First-principles data

At the PBE level, AgAuP2O6 (Cm) shows an average volume per atom of 28 Å3/atom.
At the r2SCAN level, Li5NiN3 (Cm) shows a magnetic moment of 0.0 μB/atom.
According to r²SCAN+rVV10, La2O2Te (I4/mmm) has a crystallographic density Dx of 6.57 g/cm3, a formation energy with respect to competing phases of -220 meV atom⁻¹ and a cohesive energy Ec of 6.67 eV atom⁻¹.
According to r2SCAN, Mn2TlAs2 (I4/mmm) has a magnetic moment of 0.0 μB/atom.
According to LDA against the same mixture, La2Rh3Ge5 (Ibam) (compare: mixture) has an E(compound) − E(competing-phase mixture) in DFT-LDA of -14 meV atom⁻¹.
According to r²SCAN+U, K8Ni2Mo3O16 (P1) (remark: the magnetic order is undecided) has a magnetic moment of 0.1 μB/atom.
At the r2SCAN level, LiV2Br2Cl4 (Pnn2) shows a magnetic moment of 0.6 μB/atom.
According to r²SCAN+rVV10, Pb2MnFeO6 (I4mm) has a largest site-resolved magnetic moment of 3.35 μB, a saturation magnetization of 0.70 T, an absolute DOS spin polarization at EF of 88 % and an energy advantage of parallel spin alignment over the best alternative arrangement of 7 meV per magnetic atom.
According to r2SCAN, MgRh4As2 (P4_2/mnm) has an E_form of -0.4 eV atom⁻¹.
At the PBEsol level, U2PN2 (P-3m1) shows an energy to promote an f electron to empty band states (Hubbard-I limit) of 2.7 eV.
According to r²SCAN+rVV10, monoclinic Lu2O3 (C2/m) has an E_form of -3.9 eV atom⁻¹. Experimentally, Lu2O3 (Ia-3) has a formation enthalpy of -1880 kJ/mol.
At the r²SCAN+U level, CuVF6 (P4/mmm) shows a crystallographic density Dx of 3.12 g/cm3, a formation energy with respect to competing phases of 95 meV atom⁻¹ and a N(EF) of 0.51 per eV per atom.